{"formula": "SrRhAuGa2", "sg": "P4/nmm", "case": "(110) surface, 4.4 Å film", "xc": "r2SCAN+D3(BJ)-ATM", "surface energy [J/m2]": 1.2}
{"formula": "(010) BiTaO4 surface", "sg": "Cm", "case": "film 5.9 angstroms in thickness", "xc": "HSE06 hybrid DFT", "surface energy [J/m2]": 0.5}
{"formula": "(110) Sc3Ru2Co surface", "sg": "P4/mmm", "case": "film 8.9 angstroms in thickness", "xc": "DFT (PBEsol)", "surface energy [J/m2]": 2.1}
{"formula": "(010) LiCNS surface", "sg": "Pnma", "case": "film 5.4 angstroms in thickness", "xc": "vdW-DF3-opt2", "remark": "doubtful: it includes the strain energy of another functional's geometry", "surface energy [J/m2]": 0.3}
{"formula": "(10-10) Hf3Rh2PdAl3 surface", "sg": "P-62m", "case": "film 12.3 angstroms in thickness", "xc": "BEEF-vdW", "remark": "doubtful: it includes the strain energy of another functional's geometry", "surface energy [J/m2]": 2.2}
{"formula": "(311) L12 PdCu3 surface", "case": "film 5.5 angstroms in thickness", "xc": "MACE-MPA-0 (machine-learned potential)", "surface energy [J/m2]": 1.5}
{"formula": "rutile-type PdF2", "sg": "P42/mnm", "case": "(001) surface, 6.9 Å film", "xc": "DFT (PBEsol)", "surface energy [J/m2]": 0.6}
{"formula": "(001) GdLuO3 surface", "sg": "Pnma", "case": "film 5.6 angstroms in thickness", "xc": "DFT (PBEsol)", "surface energy [J/m2]": 1.3}
{"formula": "(110) LaZrTe3 surface", "sg": "C2/m", "case": "film 7.8 angstroms in thickness", "xc": "HSE12s", "remark": "doubtful: it includes the strain energy of another functional's geometry", "surface energy [J/m2]": 0.5}
{"formula": "Sc6IrAs2", "sg": "P-62m", "case": "(10-10) surface, 19.0 Å film", "xc": "HSE06 hybrid DFT", "remark": "doubtful: it includes the strain energy of another functional's geometry", "surface energy [J/m2]": 0.8}
{"formula": "(001) Au2Cu surface", "sg": "I4/mmm", "case": "film 11.0 angstroms in thickness", "xc": "AM05", "remark": "doubtful: it includes the strain energy of another functional's geometry", "surface energy [J/m2]": 1.1}
{"formula": "(010) MnCo2 surface", "sg": "Cmcm", "case": "film 6.3 angstroms in thickness", "xc": "PBEsol+SOC", "surface energy [J/m2]": 3.4}
{"formula": "(100) FePdNi4 surface", "sg": "C2/m", "case": "film 11.3 angstroms in thickness", "xc": "r2SCAN meta-GGA", "surface energy [J/m2]": 2.4}
{"formula": "Ti3Ga", "sg": "Pmmn", "case": "(100) surface, 4.6 Å film", "xc": "r2SCAN meta-GGA", "surface energy [J/m2]": 2.0}
{"formula": "(11-20) CuPt-ordered GaP0.5As0.5 surface", "case": "film 3.9 angstroms in thickness", "xc": "r2SCAN meta-GGA", "surface energy [J/m2]": 0.6}
{"formula": "Hg2SnSiAs4", "sg": "I-4", "case": "(100) surface, 12.0 Å film", "xc": "DFT (PBEsol)", "surface energy [J/m2]": 0.5}
{"formula": "(001) Nb3WMo2 surface", "sg": "Imma", "case": "film 20.3 angstroms in thickness", "xc": "PET-OMAD-S (machine-learned potential)", "surface energy [J/m2]": 2.8}
{"formula": "(110) Sc4AuGa3 surface", "sg": "P4/mmm", "case": "film 11.8 angstroms in thickness", "xc": "r2SCAN meta-GGA", "surface energy [J/m2]": 1.2}
{"formula": "Ag7In3", "sg": "C2/m", "case": "(100) surface, 21.9 Å film", "xc": "WC", "remark": "doubtful: it includes the strain energy of another functional's geometry", "surface energy [J/m2]": 1.0}
{"formula": "(010) CoCu2Al4 surface", "sg": "Cm", "case": "film 5.5 angstroms in thickness", "xc": "HISS", "remark": "doubtful: it includes the strain energy of another functional's geometry", "surface energy [J/m2]": 1.2}
{"formula": "Sr2Cu6As5", "sg": "I4/mmm", "case": "(101) surface, 12.4 Å film", "xc": "r2SCAN meta-GGA", "remark": "doubtful: the cells may differ in a second way, such as a distortion that only some of them made, so their differences needn't come from the stated change", "surface energy [J/m2]": 0.8}
{"formula": "(100) Hf4CN surface", "sg": "I41md", "case": "film 7.5 angstroms in thickness", "xc": "PET-OMat-S (machine-learned potential)", "surface energy [J/m2]": 1.9}
{"formula": "ceria (CeO2)", "sg": "Fm-3m", "case": "(111) surface, 6.2 Å film", "measured": "CeO2 (Fm-3m): mean surface energy 1.16 J/m² (surface enthalpy, anhydrous surface, averaged over facets, calorimetry on nanoparticles)", "xc": "r2SCAN meta-GGA", "surface energy [J/m2]": 0.9}
{"formula": "(010) NiCu2Al2 surface", "sg": "Cm", "case": "film 5.3 angstroms in thickness", "xc": "r2SCAN+rVV10", "surface energy [J/m2]": 2.1}
{"formula": "(110) Y8Al surface", "sg": "I4/mmm", "case": "film 7.4 angstroms in thickness", "xc": "rMS-RPBEl", "remark": "doubtful: it includes the strain energy of another functional's geometry", "surface energy [J/m2]": 1.0}
{"formula": "HfZrCN", "sg": "P3m1", "case": "(11-20) surface, 4.8 Å film", "xc": "DFT (PBEsol)", "surface energy [J/m2]": 3.1}
{"formula": "TaV5W4", "sg": "P4/mmm", "case": "(101) surface, 9.0 Å film", "xc": "HSE06 hybrid DFT", "remark": "doubtful: it includes the strain energy of another functional's geometry", "surface energy [J/m2]": 3.4}
{"formula": "(100) Y4ScSb5 surface", "sg": "I4/m", "case": "film 4.8 angstroms in thickness", "xc": "DFT (PBEsol)", "surface energy [J/m2]": 0.9}
{"formula": "(010) PbHfO3 surface", "sg": "P21/m", "case": "film 10.3 angstroms in thickness", "xc": "LAK", "remark": "doubtful: it includes the strain energy of another functional's geometry", "surface energy [J/m2]": 0.8}
{"formula": "(001) ZrF4 surface", "sg": "P21/c", "case": "film 15.3 angstroms in thickness", "xc": "HSE06 hybrid DFT", "surface energy [J/m2]": 0.5}
{"formula": "(101) ordered Mg0.2Zn0.8Zr surface", "sg": "P4/mmm", "case": "film 13.0 angstroms in thickness", "xc": "AM05", "remark": "doubtful: it includes the strain energy of another functional's geometry", "surface energy [J/m2]": 2.0}
{"formula": "KCl3", "sg": "P-1", "case": "(001) surface, 22.8 Å film", "xc": "MACE-MPA-0 (machine-learned potential)", "surface energy [J/m2]": 0.0}